Calculated properties

Formula; Method; Remark; Result
amorphous SiOxNy (O:N = 55:45); r²SCAN+rVV10; a learned potential made the glass; density 2.64 g/cm3
amorphous Pb0.46Bi0.39W0.15O1.495; r²SCAN+rVV10; a learned potential made the glass; "density 8.237 g/cm3; elastic modulus (E) 33.635 GPa; mean coordination of the cations 4.861; average bond distance 2.258 Å; E_form -1.526 eV per atom"
amorphous Sb33As19Te48; r²SCAN+rVV10; a learned potential made the glass; "density 5.738 g/cm3; elastic modulus (E) 22.410 GPa; average number of nearest neighbors per atom 2.717; average bond distance 2.808 Å; E_form 0.043 eV per atom"
amorphous Ge16Se26Si44Te14; r²SCAN+rVV10; a learned potential made the glass; "density 3.902 g/cm3; elastic modulus (E) 43.713 GPa; average number of nearest neighbors per atom 3.207; average bond distance 2.413 Å; E_form -0.041 eV per atom"
amorphous Ge23In10Te67; r²SCAN+rVV10; a learned potential made the glass; "density 5.538 g/cm3; elastic modulus (E) 23.809 GPa; average number of nearest neighbors per atom 2.837; average bond distance 2.757 Å; E_form -0.031 eV per atom"
amorphous Ga20Ge28Si21Te31; r²SCAN+rVV10; a learned potential made the glass; "density 4.968 g/cm3; elastic modulus (E) 57.729 GPa; average number of nearest neighbors per atom 3.550; average bond distance 2.543 Å; E_form 0.011 eV per atom"
amorphous Ta0.48W0.26Ge0.17Ti0.09O2.5; r²SCAN+rVV10; "a learned potential made the glass; the cells have voids"; density 6.01 g/cm3
amorphous Si0.7K0.3O1.55; r²SCAN+rVV10; a learned potential made the glass; "density 2.267 g/cm3; elastic modulus (E) 41.096 GPa; mean coordination of the cations 4.825; average bond distance 2.169 Å; E_form -2.845 eV per atom"
amorphous Hf0.54La0.24Al0.11Ti0.11O1.825; r²SCAN+rVV10; a learned potential made the glass; density 7.48 g/cm3
amorphous Ge22S44Sb13Se21; r²SCAN+rVV10; a learned potential made the glass; "density 3.569 g/cm3; elastic modulus (E) 16.922 GPa; average number of nearest neighbors per atom 2.570; average bond distance 2.353 Å; E_form -0.241 eV per atom"
amorphous Al0.76Mg0.24O1.38; r²SCAN+rVV10; a learned potential made the glass; density 3.06 g/cm3
amorphous Ge37S8Sb29Se26; r²SCAN+rVV10; a learned potential made the glass; "density 5.098 g/cm3; elastic modulus (E) 33.445 GPa; average number of nearest neighbors per atom 3.073; average bond distance 2.576 Å; E_form -0.026 eV per atom"